{"compound": "cubic Y2O3", "space_group": "Ia-3", "system": "Si at the Y position (Si_Y), charge +2, spin 1/2, on the Y site with 6 O at a mean 2.28 Å, about C1 symmetry, nucleus: Y with 6 O at 2.21 to 2.48 Å, 2.23 Å from the atom with the most spin", "method": "PBEsol on HSE06 geometries", "remark": "the isotropic part lacks core polarization", "isotropic hyperfine constant a of yttrium-89 [MHz]": 6.83, "anisotropic ⁸⁹Y hyperfine parameter b (A∥ = a + 2b) [MHz]": 0.13}